Mg2SiO4 (Fd-3m) by a search for hops corrected in HSE06 (with a learned potential, which alone relaxed some or all structures) => HSE06 hydrogen interstitial migration energy for three-dimensional diffusion 0.254 eV